Computed values

We ran HSE06 on r2SCAN geometries on Ge-doped ZnO (P63mc, 2.78% of Zn sites substituted, 1.2×10²¹ cm⁻³) (periodic doping, neutral charge state, lattice vectors held at pristine r2SCAN values, 3m symmetry at the dopant, SOC off) (remark: this method missed its lab check; another form is close in energy, and other methods may prefer it) and found that its optical effective mass along c (undoped host with as many electrons in rigid bands) is 0.520 m_e and its optical effective mass perpendicular to c (undoped host with as many electrons in rigid bands) is 0.540 m_e. When Bi-doped ZnO (P63mc, 2.78% of Zn sites substituted, 1.2×10²¹ cm⁻³) (periodically repeated neutral dopants, lattice constants fixed at the undoped r2SCAN values, no SOC) is calculated with LAK on r2SCAN geometries (remark: the same calculation in HSE06 missed its lab check), the optical effective mass along c (undoped host with as many electrons in rigid bands) is 0.458 m_e and the optical effective mass perpendicular to c (undoped host with as many electrons in rigid bands) is 0.475 m_e. When GaAlAs2:Be (P-4m2, 12.5% of Al sites, [Be] = 1.4×10²¹ cm⁻³) (ordered alloy, periodic dopants in charge state q = 0, undoped lattice parameters from r2SCAN, w/o SOC) is calculated with r²SCAN (remark: the same calculation in HSE06 missed its lab check), the optical effective mass along c (undoped host with as many holes in rigid bands) is 0.510 m_e and the optical effective mass perpendicular to c (undoped host with as many holes in rigid bands) is 0.510 m_e.